Within DFT (PBEsol), a neutral interstitial argon atom (Ar_i) in NaKTeBr6 [P312] (relative to the pure elements, supercell of 27 atoms) is found to have a formation enthalpy of 0.27 eV.